Calculated properties

When Al2SnS4 (I422, No. 97) is calculated with r²SCAN, the mh* along the heaviest direction is 1.42 m_0, the energy separation between the highest and second-highest valence bands at the VBM k-point is 0.34 eV, the minimum CB to CB+1 separation ΔE_min around the CBM is 0.68 eV and the smallest separation ΔE_min to the next band for near-edge hole states is 0.31 eV.
When perovskite BaZrS3 (Pnma) is calculated with r²SCAN+rVV10, the mh* along the heaviest direction is 1.82 m_0, the energy separation between the highest and second-highest valence bands at the VBM k-point is 0.03 eV, the minimum CB to CB+1 separation ΔE_min around the CBM is 0.02 eV, the smallest separation ΔE_min to the next band for near-edge hole states is 0.00 eV, the energy separation between the CBM and the opposite-spin conduction band edge is 0.00 eV and the absolute VBM offset between spin channels is 0.00 eV.
We ran r²SCAN on LuCuS2 (Pnma, No. 62) and found that its mh* along the heaviest direction is 1.81 m_0, its energy separation between the highest and second-highest valence bands at the VBM k-point is 0.07 eV, its minimum CB to CB+1 separation ΔE_min around the CBM is 0.00 eV and its smallest separation ΔE_min to the next band for near-edge hole states is 0.00 eV.
We ran r²SCAN on Ca2SbI (I4_1/amd, No. 141) and found that its mh* along the heaviest direction is 1.39 m_0, its energy separation between the highest and second-highest valence bands at the VBM k-point is 0.16 eV, its minimum CB to CB+1 separation ΔE_min around the CBM is 0.00 eV, its smallest separation ΔE_min to the next band for near-edge hole states is 0.00 eV and its highest conduction- or valence-band effective mass m* in any direction with the r2SCAN functional is 1.39 m_0.
We ran r²SCAN+rVV10 on KLuZnPo3 (Cmcm, No. 63) and found that its mh* along the heaviest direction is 1.47 m_0, its energy separation between the highest and second-highest valence bands at the VBM k-point is 0.23 eV, its minimum CB to CB+1 separation ΔE_min around the CBM is 0.52 eV and its smallest separation ΔE_min to the next band for near-edge hole states is 0.12 eV.
We ran r²SCAN+rVV10 on SrTa2N4 (P2/c, No. 13) and found that its mh* along the heaviest direction is 7.70 m_0, its energy separation between the highest and second-highest valence bands at the VBM k-point is 0.33 eV, its minimum CB to CB+1 separation ΔE_min around the CBM is 0.00 eV, its smallest separation ΔE_min to the next band for near-edge hole states is 0.18 eV and its limited electron density-of-states effective mass is 1.30 m_0.
When SrCaCu4O4 (I-4m2, No. 119) is calculated with r²SCAN, the mh* along the heaviest direction is 6.61 m_0, the energy separation between the highest and second-highest valence bands at the VBM k-point is 0.00 eV, the minimum CB to CB+1 separation ΔE_min around the CBM is 0.26 eV and the smallest separation ΔE_min to the next band for near-edge hole states is 0.00 eV.
When Zn3InGaS5 (R3m, No. 160) is calculated with r²SCAN+rVV10, the mh* along the heaviest direction is 2.90 m_0, the energy separation between the highest and second-highest valence bands at the VBM k-point is 0.68 eV, the minimum CB to CB+1 separation ΔE_min around the CBM is 0.65 eV, the smallest separation ΔE_min to the next band for near-edge hole states is 0.42 eV, the heavier-carrier mean m* is 0.92 m_0 and the contrast in directionality between electrons and holes is 32.2.